Computed values

Q: What does r2SCAN+U with independent particles and r2SCAN+U's gap, at long wavelengths give for CuSr₂O₃ (Immm, no. 71)?
A: The independent-particle birefringence Δn in the long-wavelength limit is 0.656 and the static refractive index in the independent-particle approximation is 2.28.

Task: estimate the r2SCAN+rVV10 with independent particles and HSE06's gap, at long wavelengths result for Cu₃Na₃SeS₂ (Cmcm, no. 63).
Answer: independent-particle birefringence Δn in the long-wavelength limit 0.871 and static refractive index in the independent-particle approximation 2.36

Task: estimate the r2SCAN with independent particles and HSE06's gap, at long wavelengths result for Mg2AsI6Br (P-3).
Answer: independent-particle birefringence Δn in the long-wavelength limit 0.130 and static refractive index in the independent-particle approximation 1.93

Task: estimate the r2SCAN+U with independent particles and r2SCAN+U's gap, at long wavelengths result for FeLa₂NaO₆ (P2₁/c, no. 14).
Answer: independent-particle birefringence Δn in the long-wavelength limit 0.042 and static refractive index in the independent-particle approximation 2.54

Task: estimate the r2SCAN+rVV10 with independent particles and HSE06's gap, at long wavelengths result for SrSn2S3 (Imm2).
Answer: independent-particle birefringence Δn in the long-wavelength limit 0.460 and static refractive index in the independent-particle approximation 3.61

Q: What does r2SCAN+rVV10 with independent particles and HSE06's gap, at long wavelengths give for K4Pr2Se3S4 (P2)?
A: The independent-particle birefringence Δn in the long-wavelength limit is 0.496 and the static refractive index in the independent-particle approximation is 2.28.

Q: What does r2SCAN with independent particles and HSE06's gap, at long wavelengths give for La2Ti2SiO9 (C2/m)?
A: The independent-particle birefringence Δn in the long-wavelength limit is 0.098 and the static refractive index in the independent-particle approximation is 2.06.

Task: estimate the r2SCAN with independent particles and HSE06's gap, at long wavelengths result for γ′-GaSe (R-3m).
Answer: independent-particle birefringence Δn in the long-wavelength limit 0.002 and static refractive index in the independent-particle approximation 2.70
Measurements on GaSe (phase not stated) find a size of the birefringence of 0.35 (single crystal, approximate) and a refractive index of 3 (at 514 nm).

Task: estimate the r2SCAN+rVV10 with independent particles and HSE06's gap, at long wavelengths result for Ag2HgSiSe3S (Cm).
Answer: independent-particle birefringence Δn in the long-wavelength limit 0.191 and static refractive index in the independent-particle approximation 2.76

Q: What does r2SCAN+U with independent particles and r2SCAN+U's gap, at long wavelengths give for Ca2CrRuO6 (P21/c)?
A: The independent-particle birefringence Δn in the long-wavelength limit is 0.042 and the static refractive index in the independent-particle approximation is 2.92.

Task: estimate the r2SCAN+rVV10 with independent particles and HSE06's gap, at long wavelengths result for Nb₂MgO₄ (Pmma, no. 51).
Answer: independent-particle birefringence Δn in the long-wavelength limit 0.981 and static refractive index in the independent-particle approximation 2.80

Q: What does r2SCAN with independent particles and HSE06's gap, at long wavelengths give for MoSnO₄ (I4₁/a, no. 88)?
A: The independent-particle birefringence Δn in the long-wavelength limit is 0.194 and the static refractive index in the independent-particle approximation is 2.53.

Q: What does r2SCAN+rVV10 with independent particles and HSE06's gap, at long wavelengths give for Zn₃Mg₂O₈H₈Br₄Cl₂ (P1̄, no. 2)?
A: The independent-particle birefringence Δn in the long-wavelength limit is 0.826 and the static refractive index in the independent-particle approximation is 1.95.

Q: What does r2SCAN+rVV10 with independent particles and HSE06's gap, at long wavelengths give for Zn2SnSeSCl4 (Pmm2)?
A: The independent-particle birefringence Δn in the long-wavelength limit is 0.039 and the static refractive index in the independent-particle approximation is 2.04.

Task: estimate the r2SCAN with independent particles and HSE06's gap, at long wavelengths result for Zn2Sn3Te5 (R3m).
Answer: independent-particle birefringence Δn in the long-wavelength limit 0.177 and static refractive index in the independent-particle approximation 4.21

Task: estimate the r2SCAN+rVV10 with independent particles and HSE06's gap, at long wavelengths result for NbAl₃O₆ (P6₃/mmc, no. 194).
Answer: independent-particle birefringence Δn in the long-wavelength limit 0.542 and static refractive index in the independent-particle approximation 2.25